DFT results

Y8Ti (space group I4/mmm, no. 139) / r²SCAN / net moment 0.00 μB per atom
Hg2PdF4 (space group Immm) / r2SCAN+rVV10 / distance to the next valence band 0.40 eV